Ge9C in I-4 by GFN1-xTB (tight binding) (remark: without LO-TO splitting) => top optical phonon 417 cm-1
CH3N3O2S in P-1, at 1 GPa by HSE06+D3(BJ) => computed smallest direct gap 5.825 eV
La2ScTe in R-3m by DFT (LDA) (remark: doubtful: it includes the strain energy of another functional's geometry) => energy of formation -0.45 eV/atom
orthorhombic WMoIr2Co4 in Amm2 by DFT-r2SCAN => density 14.75 g/cm³, mean distance to the nearest neighbour 2.568 Å, lattice constant a 4.218 Å, lattice constant b 5.288 Å, lattice constant c 9.086 Å, mean distance from the W site to its 12 nearest neighbours 2.619 Å
NbW2Al5 in P4/mmm by TASK => reflectance at 589 nm 50.41 %, refractive index at 589 nm 4.016, extinction coefficient at 589 nm 2.689, refractive index at 193 nm 1.842, extinction coefficient at 193 nm 1.973
CrO2 in R3m by vdW-DF-cx => computed smallest direct gap 1.341 eV
trigonal Hf3ZrBi2As2 in P3m1 by PET-OMAD-S (machine-learned potential) => volume 22.0 Å³/atom
o-HfO2 in Pca21, uniaxial strain ∥ [001]: -1.5% by DFT-HSE06 => longest distance from O to its first shell of neighbours 2.240 Å, mean transverse strain 0.329 %
hexagonal ScNi5 in P6/mmm by DFT (LDA) (remark: doubtful: the smearing may have much effect on the result) => net moment 0.00 μB/atom
hexagonal LiICl2 in P63/mmc by WC => onset of strong absorption (10 per μm) 3.244 eV, reflectance at 589 nm 16.11 %, refractive index at 589 nm 2.339, extinction coefficient at 589 nm 0.057, refractive index at 193 nm 1.682, extinction coefficient at 193 nm 0.104
tetragonal CoAg2Cu2 in I4/mmm, +2% (001) biaxial strain by DFT-r2SCAN => volume 13.9 Å³/atom
monoclinic KCN5O2 in Cc, -1.5% (001) biaxial strain by DFT-r2SCAN (remark: doubtful) => mean electron mass 5.26 m_e
orthorhombic InGaBi2 in Amm2 by MACE-MPA-0 (machine-learned potential) => transverse speed of sound in a polycrystal 1.319 km/s, elastic Debye temperature 133.9 K
tetragonal Zr2WAl2 in P4/mbm by LDA+SOC => volume 17.7 Å³/atom
cubic Pb3WO6 in Fm-3m by DFT-PBEsol => volume 15.7 Å³/atom
tetragonal V2Fe2PtNi3 in I4mm, constrained to the Mn2Fe2PtNi3 lattice by DFT-PBEsol => bulk modulus 258 GPa